DFT results

interstitial O near the a-SiO$_2$/a-InGaZnO$_4$ interface in structure model 2, 6.3 Å into the amorphous InGaZnO4 from interface 2, bonded to 1 Ga + 1 In + 1 Zn at charge +2, bonded to 1 Ga + 1 In + 1 Zn at charge -2
functional: HISS
remark: one site in one model; the defect moves or rebonds away from this site; not converged with the cell's size; its depth differs with its charge; the same calculation in HSE06 missed its lab check
thermodynamic transition level ε(0/-2) relative to the valence band maximum of amorphous InGaZnO$_4$: 2.24 eV

C replacing O near the interface of an amorphous HfO$_2$ layer on amorphous InGaZnO$_4$, 0.9 Å into the a-InGaZnO$_4$ from interface 1
functional: HISS
remark: one site in one model; one charge is only metastable; includes a wider rearrangement of the stack; the same calculation in HSE06 missed its lab check
thermodynamic transition level ε(+4/+3) relative to the valence band maximum of amorphous InGaZnO$_4$: 5.00 eV
thermodynamic transition level ε(+2/+1) relative to the valence band maximum of amorphous InGaZnO$_4$: 4.74 eV
thermodynamic transition level ε(0/-1) relative to the valence band maximum of amorphous InGaZnO$_4$: 6.11 eV
thermodynamic transition level ε(0/-2) relative to the valence band maximum of amorphous InGaZnO$_4$: 4.76 eV